Simulation summary

When the AbA AbA-stacked bilayer of WSSe (S-W-Se from the bottom) over WSSe (Se-W-S from the bottom) (in-plane lattice strained +4% along both axes, site letters run upward, cations lowercase and anions uppercase) is calculated with DFT-LDA (remark: not checked against measurements), the total energy relative to the AbA BcB configuration is 81.31 meV per unit cell and the distance from the top atomic plane of the lower layer to the bottom atomic plane of the upper layer is 3.643 angstrom.